crystal; symmetry; case; theory; remark; result
ordered Mg₀.₅Zn₀.₅Te; Pna2₁, No. 33; (100) slab, thickness t = 11.4 Å; r2SCAN+D3(BJ)+SOC; doubtful: it includes the strain energy of another functional's geometry; surface energy γ 0.4 J m⁻²
SrAg2GeS4; Pmn21; -; r2SCAN; -; mh* (harmonic average over directions) 0.874 mₑ
Co2PdNi; P3m1; -; EAM (force field); -; "c44 51.46 GPa; Poisson's ratio from the Hill-averaged bulk and shear moduli 0.345"
RuO2; P42/mnm; Sr substituting for Ru, 1 in 8; PBEsol; -; mean density of states in a window of roughly ±0.4 eV centred on EF 0.586 states/eV per atom
ordered Sc₀.₁₂₅In₀.₁₂₅Al₀.₇₅N; P3m1, No. 156; neutral O interstitial defect, 48-atom simulation cell; r2SCAN; -; largest host-atom relaxation distance 0.875 Å
ZrAgCu; P-6m2; Nb substituting for Zr, 1 in 12; PBEsol; -; mean density of states in a window of roughly ±0.4 eV centred on EF 0.607 states/eV per atom
TiMo₃S₇Te; P3m1, No. 156; -; rVV10; -; "mean density of states in a window of roughly ±0.4 eV centred on EF 0.253 states/eV per atom; spin polarization ratio near the Fermi energy 19.53 %; largest single-site spin moment (m_max) 0.417 μ_B"
ScZn₃GaO₆; R3m, No. 160; -; PBEsol; -; "calculated widest band gap in the vicinity of the Fermi level 1.595 eV; calculated E_LUMO − E_HOMO 1.595 eV"
Sr₃PbO₄; Pm-3m, No. 221; -; WC; -; E_f -2.5 eV atom⁻¹
MnSnSe4; -; neutral Se vacancy (next to 1 Mn and 2 Sn) in a sheet, 36-atom cell, from the pure elements; PBEsol; -; formation energy 0.8 eV
AgInSe₂; R-3m, No. 166; Co substitutional on In, 1/7 substitution; WC; doubtful: it includes the strain energy of another functional's geometry; ΔE_sub 1.2 eV
Y₇CoIrTe₂; Cm, No. 8; -; PBEsol; -; average volume per atom 26 Å^3/atom
GdLa2O3; P-3m1; (10-10) surface, 12.2 Å film; HSEsol; -; electron work function 3.1 eV
Ag₂SnTe₃; Cc, No. 9; -; PBEsol; -; "unit-cell parameter a 7.764 Å; length of lattice vector b 13.54 Å; cell length c 7.814 Å"
Ca₄Mg; I4/m, No. 87; (110) slab, thickness t = 13.6 Å; rev-vdW-DF2; -; calculated band gap 0.0 eV
SrFe₂ZrO₆; Pmn2₁, No. 31; -; rigid-ion Morse (force field); not the ground state; average volume per atom 11 Å^3/atom
cotunnite (PbCl2); Pnma; (110) surface, 3.6 Å film; LDA; -; ionization energy 6.9 eV
Ca₅LaN₄; C2/m, No. 12; (100) slab, thickness t = 22.7 Å; r2SCAN; -; electron work function 3.1 eV
MAX-phase Ta₂GaC; -; Ir substitutional on Ta, 1/16 substitution; vdW-DF3-opt2; doubtful: it includes the strain energy of another functional's geometry; ΔE_sub 2.2 eV
Ga6P4SbAs; C222; neutral As-on-P antisite (site 2 of 2), 48-atom cell; M06-SX; -; "calculated widest band gap in the vicinity of the Fermi level 1.669 eV; calculated E_LUMO − E_HOMO 1.669 eV"
MgCdZnS3; P63mc; (10-10) surface, 10.3 Å film; HSE06; -; calculated band gap 1.0 eV
SrAg₃Ga₂; C2/m, No. 12; -; PBEsol; -; elastic-constant Debye temperature TD 196.7 K
MgHf₂O₅; Cmcm, No. 63; (010) slab, thickness t = 10.3 Å; LAK; -; calculated Eg (direct) 3.796 eV
cubic PdSe₂; -; -; SG4; -; mean density of states in a window of roughly ±0.4 eV centred on EF 0.561 states/eV per atom